Calculated properties

GaPt2SrGe (P4/nmm, No. 129) was studied in r2SCAN meta-GGA, where its interband ε2 (3 eV) equals 6.9 and its interband ε2 (5 eV) equals 4.6.
Within r2SCAN+rVV10, CuZr4Te8 (F-43m) is found to have an interband ε2 (3 eV) of 5.5 and an interband ε2 (5 eV) of 9.9.
Nb2GaAl (P21/m) was studied in r2SCAN meta-GGA, where its interband ε2 (0.5 eV) equals 51, its interband ε2 (0.75 eV) equals 44, its interband ε2 (1 eV) equals 34, its interband ε2 (1.25 eV) equals 30, its interband ε2 (1.5 eV) equals 26 and its interband ε2 (2 eV) equals 20.
Pd6Sr2Ge (Fm-3m, No. 225) was studied in r2SCAN meta-GGA, where its interband ε2 (3 eV) equals 9.8 and its interband ε2 (5 eV) equals 5.2.
Within r2SCAN meta-GGA, ScMg2Ga6 (P6/mmm) is found to have an interband ε2 (0.5 eV) of 91, an interband ε2 (0.75 eV) of 60, an interband ε2 (1 eV) of 39, an interband ε2 (1.25 eV) of 53, an interband ε2 (1.5 eV) of 41 and an interband ε2 (2 eV) of 33.
Within r2SCAN meta-GGA, Ta2WCr (P4/mmm) is found to have an interband ε2 (3 eV) of 22 and an interband ε2 (5 eV) of 18.
Within r2SCAN meta-GGA, La3Rh8Au (R-3m) is found to have an interband ε2 (3 eV) of 15 and an interband ε2 (5 eV) of 7.9.
Ni3Ba2Ge2 (Pmma, No. 51) was studied in r2SCAN meta-GGA, where its interband ε2 (3 eV) equals 7.8 and its interband ε2 (5 eV) equals 6.0.
ordered SnTe0.8Se0.2 (I4/mmm, No. 139) was studied in r2SCAN+rVV10, where its interband ε2 (0.5 eV) equals 17, its interband ε2 (0.75 eV) equals 26, its interband ε2 (1 eV) equals 42, its interband ε2 (1.25 eV) equals 55, its interband ε2 (1.5 eV) equals 63 and its interband ε2 (2 eV) equals 49.
ZnPtMg (Imma, No. 74) was studied in r2SCAN meta-GGA, where its interband ε2 (0.5 eV) equals 52, its interband ε2 (0.75 eV) equals 51, its interband ε2 (1 eV) equals 33, its interband ε2 (1.25 eV) equals 19, its interband ε2 (1.5 eV) equals 13 and its interband ε2 (2 eV) equals 10.
Within r2SCAN meta-GGA, Ga3Pd5Sr2 (Ibam, No. 72) is found to have an interband ε2 (0.5 eV) of 69, an interband ε2 (0.75 eV) of 71, an interband ε2 (1 eV) of 47, an interband ε2 (1.25 eV) of 29, an interband ε2 (1.5 eV) of 21 and an interband ε2 (2 eV) of 12.
Cu3Zn (I4/mmm) was studied in r2SCAN meta-GGA, where its interband ε2 (3 eV) equals 6.0 and its interband ε2 (5 eV) equals 6.0.
AlGaZn (C2/m, No. 12) was studied in r2SCAN meta-GGA, where its interband ε2 (3 eV) equals 11 and its interband ε2 (5 eV) equals 1.9.
In5Ir2Sr (Immm, No. 71) was studied in r2SCAN meta-GGA, where its interband ε2 (0.5 eV) equals 51, its interband ε2 (0.75 eV) equals 43, its interband ε2 (1 eV) equals 31, its interband ε2 (1.25 eV) equals 27, its interband ε2 (1.5 eV) equals 19 and its interband ε2 (2 eV) equals 19.
Within r2SCAN meta-GGA, OsCeSi (P4/nmm, No. 129) is found to have an interband ε2 (0.5 eV) of 42, an interband ε2 (0.75 eV) of 37, an interband ε2 (1 eV) of 27, an interband ε2 (1.25 eV) of 31, an interband ε2 (1.5 eV) of 20 and an interband ε2 (2 eV) of 14.
Cu2PtBa (R3m, No. 160) was studied in r2SCAN meta-GGA, where its interband ε2 (0.5 eV) equals 46, its interband ε2 (0.75 eV) equals 20, its interband ε2 (1 eV) equals 14, its interband ε2 (1.25 eV) equals 14, its interband ε2 (1.5 eV) equals 11 and its interband ε2 (2 eV) equals 11.
Within r2SCAN meta-GGA, Hf2Zr3N4 (P-3m1) is found to have an interband ε2 (0.5 eV) of 93, an interband ε2 (0.75 eV) of 68, an interband ε2 (1 eV) of 43, an interband ε2 (1.25 eV) of 22, an interband ε2 (1.5 eV) of 17 and an interband ε2 (2 eV) of 8.8.
Within r2SCAN meta-GGA, Fe2Mn2Cr2GeSi (P-4m2, No. 115) is found to have an interband ε2 (3 eV) of 15 and an interband ε2 (5 eV) of 8.3.
CuPt3Ca2Si4 (P-4m2, No. 115) was studied in r2SCAN meta-GGA, where its interband ε2 (0.5 eV) equals 76, its interband ε2 (0.75 eV) equals 55, its interband ε2 (1 eV) equals 37, its interband ε2 (1.25 eV) equals 24, its interband ε2 (1.5 eV) equals 22 and its interband ε2 (2 eV) equals 11.
Within r2SCAN meta-GGA, ordered ZnIn0.5Ga2.5 (Immm, No. 71) is found to have an interband ε2 (3 eV) of 9.3 and an interband ε2 (5 eV) of 1.9.
NiAgZn4 (C2/m) was studied in r2SCAN meta-GGA, where its interband ε2 (3 eV) equals 13 and its interband ε2 (5 eV) equals 5.3.
Pt3SrAs (P4mm, No. 99) was studied in r2SCAN meta-GGA, where its interband ε2 (0.5 eV) equals 43, its interband ε2 (0.75 eV) equals 28, its interband ε2 (1 eV) equals 25, its interband ε2 (1.25 eV) equals 32, its interband ε2 (1.5 eV) equals 36 and its interband ε2 (2 eV) equals 18.
Fe2La3Si2N3 (I4/mmm, No. 139) was studied in r2SCAN meta-GGA, where its interband ε2 (3 eV) equals 9.0 and its interband ε2 (5 eV) equals 6.0.
AlMgLa (Imma, No. 74) was studied in r2SCAN meta-GGA, where its interband ε2 (3 eV) equals 11 and its interband ε2 (5 eV) equals 6.9.
Au5Zr3 (P4/mmm, No. 123) was studied in r2SCAN meta-GGA, where its interband ε2 (0.5 eV) equals 41, its interband ε2 (0.75 eV) equals 34, its interband ε2 (1 eV) equals 31, its interband ε2 (1.25 eV) equals 29, its interband ε2 (1.5 eV) equals 21 and its interband ε2 (2 eV) equals 19.
Within r2SCAN meta-GGA, MgBaSi (P4/nmm, No. 129) is found to have an interband ε2 (3 eV) of 16 and an interband ε2 (5 eV) of 5.1.
AlPdNiLa (P63mc, No. 186) was studied in r2SCAN meta-GGA, where its interband ε2 (3 eV) equals 8.7 and its interband ε2 (5 eV) equals 5.5.
Within r2SCAN+rVV10, ordered YTe0.5Se0.5 (R3m, No. 160) is found to have an interband ε2 (3 eV) of 4.4 and an interband ε2 (5 eV) of 6.7.
Within r2SCAN meta-GGA, TlPd6Sc (P4/mmm, No. 123) is found to have an interband ε2 (0.5 eV) of 49, an interband ε2 (0.75 eV) of 35, an interband ε2 (1 eV) of 27, an interband ε2 (1.25 eV) of 34, an interband ε2 (1.5 eV) of 32 and an interband ε2 (2 eV) of 24.
NiZr3P2 (Pnma, No. 62) was studied in r2SCAN meta-GGA, where its interband ε2 (3 eV) equals 13 and its interband ε2 (5 eV) equals 11.
Within r2SCAN meta-GGA, Er2Ni12As7 (P-6) is found to have an interband ε2 (0.5 eV) of 84, an interband ε2 (0.75 eV) of 51, an interband ε2 (1 eV) of 40, an interband ε2 (1.25 eV) of 28, an interband ε2 (1.5 eV) of 21 and an interband ε2 (2 eV) of 16.
Within r2SCAN+rVV10, Bi4In4Sr3 (Immm, No. 71) is found to have an interband ε2 (3 eV) of 16 and an interband ε2 (5 eV) of 5.3.